Simulation summary

When the recoil ejection of F from the surface of initially clean a-HfO₂ carrying 0.8 HF per square nanometre (PKA: F with 1 F–Hf bond to the surface, depth from topmost atom: 0.21 Å, E_PKA = 7.94 eV, direction: outward normal, cell: 1.19 nm², temperature: 0 K, one trajectory) is calculated with r2SCAN molecular dynamics (remark: the fragment may still share charge with the slab where its flight was stopped; a learned potential made the glass), the ΔPE at 6.2 fs is 1.44 eV, the ΔPE at 13.25 fs is 3.06 eV, the ΔPE at 19.95 fs is 4.00 eV, the ΔPE at 28.84 fs is 4.83 eV, the ΔPE at 37.84 fs is 5.34 eV and the ΔPE at 48.34 fs is 5.64 eV.
We ran r2SCAN molecular dynamics on one impact of a neutral 50 eV Ar atom on β-Si3N4(0001) with 6.0 NH2 and 6.0 NH per nm² (incident along the normal, aimed at a point 0.1 Å from the highest Si atom, on a line that passes 0.52 Å from H 0.9 Å above the top and 0.98 Å from N at the top, slab at 0 K, depths below the host's highest atom, negative above it) (remark: one trajectory, not a mean) and found that its ΔPE at 196.1 fs is 20.32 eV and its ΔPE at 277 fs is 16.35 eV.